Simulation summary

PET-OMat-S (machine-learned potential) predicts that HfZrTaTeSe5 [Cm] (remark: doubtful: it includes the strain energy of another functional's geometry) has a ΔE_f of -1.05 eV per atom.
HSE predicts that Ni3Co5Fe8 [P4mm] has a DOS within ~0.4 eV of E_F of 0.275 states/eV per atom, a DOS spin polarization near E_F of -15.69 % and a largest local magnetic moment (spin contribution) of 3.434 μB.
r²SCAN gives the Sn4AgSe5 (100) surface [I4/m] (9.2 Å film) a DOS within ~0.2 eV of E_F of 0.302 states/eV per atom.
GGA-PBEsol predicts that the AlFe3V2 (101) surface [P4/mmm] (10.8 Å film) has a DOS within ~0.2 eV of E_F of 0.737 states/eV per atom, a DOS spin polarization near E_F of -10.99 % and a largest local magnetic moment (spin contribution) of 1.813 μB.
HSE06+D3 predicts that a sheet of NaCN4H3O [Pmma] (1 layer) (remark: doubtful) has a harmonic mean of the directional hole effective masses of 1.931 m_0.
HISS predicts that a sheet of UO2F2 [R-3m] (3 layers) has a calculated band gap E_g of 6.44 eV.
HSE gives a (111)-oriented film of In2Pd (about 7 Å thick) a calculated band gap E_g of 0.00 eV.
r2SCAN+rVV10 gives a neutral K vacancy (site 1 of 2) in K2PbHfSe4 [P2/m] (32-atom cell) a calculated maximum bandgap in the neighbourhood of the Fermi energy of 0.873 eV and a calculated energy gap between occupied and unoccupied states of 0.000 eV.
GGA-PBEsol predicts that europous iodide (EuI2) [Pnma] has a net magnetic moment μ of 2.33 μB/atom.
r2SCAN+SOC predicts that neutral arsenic on the tellurium site in La2AsTe [P4/mmm] (32-atom cell) has a DOS within ~0.4 eV of E_F of 0.407 states/eV per atom.
r²SCAN gives ZnHgGeTe4 [C2] an E_mix (ref. Hg2GeTe4 and Zn2GeTe4, both I-4) of 13.52 meV atom⁻¹.
SevenNet-l3i5 (machine-learned potential) gives the (010) surface of K3Na2I5 [Immm] (10.3 Å film) a γ_surf of 0.06 J m⁻².